Calculated properties

1. AgBC4N4 (space group P-43m), Al substituting for B, 1 in 4: r2SCAN+rVV10 ΔE_sub 0.01 eV
2. trigonal Zn3Cd5S3Se5 (space group P3m1), substitutional phosphorus impurity at the sulfur site (site 1 of 3), sublattice concentration 1/9: r2SCAN+rVV10 ΔE_sub 2.37 eV
3. orthorhombic Nb4BaO6 (space group Cmmm), substitutional carbon impurity at the oxygen site (4-fold site), sublattice concentration 1/18: MACE-MPA-0 (machine-learned potential) ΔE_sub 4.37 eV
4. BaUSi2O8 (space group Cmcm), Sb substituting for Si, 1 in 4: MACE-MPA-0 (machine-learned potential) ΔE_sub 5.88 eV
5. hexagonal AgMg3Ca2 (space group P63/mmc), substitutional lead impurity at the silver site, sublattice concentration 1/6: PBEsol ΔE_sub -0.51 eV
6. rhombohedral TiBi2CaO6 (space group R3), substitutional hafnium impurity at the bismuth site (3-fold site), sublattice concentration 1/6: r2SCAN+rVV10 (remark: doubtful: it includes the strain energy of another functional's geometry) ΔE_sub -5.52 eV
7. orthorhombic Nb3CaO6 (space group Immm), substitutional chlorine impurity at the oxygen site (site 3 of 3), sublattice concentration 1/24: MACE-MPA-0 (machine-learned potential) ΔE_sub 3.46 eV
8. orthorhombic Ti2CaO4 (space group Cmcm), substitutional tantalum impurity at the titanium site, sublattice concentration 1/12: PBEsol ΔE_sub 2.10 eV
9. Ti2TaNbN4 (space group I4/mmm), C substituting for N (next to 1 Nb, 1 Ta and 4 Ti), 1 in 20: optB88-vdW (remark: doubtful: it includes the strain energy of another functional's geometry) ΔE_sub 1.59 eV
10. cubic lithia (space group Fm-3m), substitutional antimony impurity at the lithium site, sublattice concentration 1/16: SevenNet-l3i5 (machine-learned potential) ΔE_sub 5.21 eV
11. tetragonal Ru2Ca2O7 (space group I41/amd), substitutional selenium impurity at the oxygen site (next to 4 Ca), sublattice concentration 1/28: HSE06 ΔE_sub 4.24 eV
12. orthorhombic Pt2Nb (space group Immm), substitutional gold impurity at the platinum site, sublattice concentration 1/18: r2SCAN ΔE_sub 0.89 eV
13. orthorhombic SnHgAg2S2Te2 (space group Fmm2), substitutional lead impurity at the silver site, sublattice concentration 1/8: r2SCAN ΔE_sub 0.30 eV
14. A15 CoV3, substitutional lead impurity at the vanadium site, sublattice concentration 1/24: r2SCAN ΔE_sub 2.34 eV
15. cubic Ag3Pt (space group Pm-3m), substitutional zinc impurity at the silver site, sublattice concentration 1/24: PET-OMat-S (machine-learned potential) ΔE_sub -0.71 eV
16. trigonal AlCo2Si2 (space group P-3m1), substitutional cadmium impurity at the aluminum site, sublattice concentration 1/9: r2SCAN ΔE_sub 2.59 eV
17. orthorhombic cesium aluminum chloride (space group Pnma), substitutional tellurium impurity at the chlorine site (site 1 of 3), sublattice concentration 1/32: LDA (remark: doubtful: it includes the strain energy of another functional's geometry) ΔE_sub 3.81 eV
18. hexagonal MoZrN2 (space group P-6m2), substitutional sulfur impurity at the nitrogen site (next to 3 Mo and 2 Zr), sublattice concentration 1/16: r2SCAN ΔE_sub 0.79 eV
19. A15 triniobium tin, substitutional zirconium impurity at the niobium site, sublattice concentration 1/24: SevenNet-0 (machine-learned potential) ΔE_sub -0.12 eV
20. AlB2-type titanium diboride, substitutional calcium impurity at the titanium site, sublattice concentration 1/8: LDA (remark: doubtful: it includes the strain energy of another functional's geometry) ΔE_sub 4.16 eV
21. Hg2Zn2S3Te (space group Pm), P substituting for S (site 3 of 6), 1 in 12: r2SCAN (remark: doubtful) ΔE_sub 1.04 eV
22. rhombohedral Zn6Hg2S5Se3 (space group R3m), substitutional arsenic impurity at the selenium site (site 1 of 3), sublattice concentration 1/9: HSE06 ΔE_sub 2.40 eV
23. CoPd2Al3 (space group P4/mmm), Fe substituting for Co, 1 in 4: PBEsol ΔE_sub 0.25 eV
24. monoclinic Ga5In2Sb7 (space group Cm), substitutional arsenic impurity at the antimony site (site 3 of 7), sublattice concentration 1/21: r2SCAN+SOC (remark: doubtful: it includes the strain energy of another functional's geometry) ΔE_sub -0.42 eV